DFT results

Calculations on ZrCr₄Si₂ (space group P4₂/mnm) with PBE yield a magnetic moment of 0.00 μB/atom.

Calculations on Cs₂NaCoF₆ (space group R-3m) (-0.5% isotropic strain within the (0001) plane) with PBE yield a magnetic moment of 0.11 μB/atom.